Simulation summary

1. Gd2CuO4 (I4/mmm): PW91 magnetic moment 1.99 μB per atom
2. B1 lead telluride, (111) plane strained biaxially by +2.4%, remaining dimensions unchanged: hybrid DFT (HSE06) calculated smallest direct gap 1.103 eV; vs lab value: unstrained PbTe (rocksalt, Fm-3m): smallest direct gap 0.32 eV (300 K, direct)
3. Cr₂NbMoN₄ (P3m1, #156), (0001) plane strained biaxially by +1.5%, remaining dimensions unchanged: DFT (PBEsol) density of states within about 0.2 eV of the Fermi level 0.521 states/eV per atom, energy relative to the unstrained cell 9.793 meV/atom, mean in-plane stress, positive in tension 11.37 GPa
4. hcp lutetium: DFT (PBE) resistivity times mean free path, ρλ (in the basal plane) 14.40 10⁻¹⁶ Ω m², resistivity times mean free path, ρλ (along c) 6.097 10⁻¹⁶ Ω m²
5. ordered WSe₁.₂₅Te₀.₇₅ (Cm, #8), +1.6% (100) biaxial strain: PBE+D3(BJ) lattice constant a 26.89 Å, lattice constant b 3.413 Å, lattice constant c 5.906 Å, density 9.501 g/cm³, mean distance to the nearest neighbour 2.593 Å, shortest distance from Se to its first shell of neighbours 2.536 Å
6. lithium manganese(III) oxide (P2/c, #13), at 2 GPa: PBE0 calculated band gap 4.09 eV
7. ordered In₀.₆Al₀.₄As (Cm, #8): DFT (r2SCAN) hole mass (harmonic mean over directions) 0.149 m_e
8. Al₃BAs₄ (P4̄3m, #215): PBE+D3(BJ) (remark: doubtful) mean electronic relative permittivity 10.98